Simulation summary

| formula | space group | experiment | functional | shear modulus [GPa] | Young's modulus [GPa] | Poisson ratio | density [g/cm³] | hydrostatic bulk modulus [GPa] | universal anisotropy index |
|---|---|---|---|---|---|---|---|---|---|
| Fe6Ni5Ga | Immm | - | r2SCAN | 77.1 | 203 | 0.32 | 8.45 | 187 | 2.5 |
| Zr₂CuSi₂ (zirconium copper silicide) | C2/m | - | r2SCAN | 97.9 | 242 | 0.24 | 6.14 | 153 | 0.23 |
| Cs2GeSe3 | C2/m | Cs2GeSe3 (monoclinic): density 4.248 g/cm³ (X-ray density) | r²SCAN+rVV10 | 6.7 | 17.5 | 0.31 | 4.31 | 14.7 | 3.8 |
| YSc₅In₄ intermetallic | P4/mmm | - | r2SCAN | 27.7 | 72.8 | 0.31 | 5.43 | 64.8 | 4.6 |
| LaPt₄Ga₆ intermetallic | P6̄m2 | - | r2SCAN | 43.1 | 117 | 0.36 | 11.7 | 143 | 0.13 |
| ISe₈Ta₂ | I422 | - | r²SCAN+rVV10 | 11.0 | 29.2 | 0.33 | 6.36 | 26.3 | 12 |
| IrSi₂ (iridium silicide) | Cmce | - | r2SCAN | 95.8 | 250 | 0.31 | 9.36 | 214 | 0.05 |
| AsP₃Y₄ | Cmmm | - | r2SCAN | 62.4 | 151 | 0.21 | 4.65 | 87.6 | 0.37 |